PBEsol gives AuBr6Cs2Sb (space group P4/mmm) a formation enthalpy of -1.10 eV/atom.
MACE-MPA-0 (machine-learned potential) gives NiSi2 (space group Fm-3m) (+2.4% biaxial strain in the (001) plane) a softest optical mode frequency at q = 0 (negative if unstable) of 244.1 cm-1.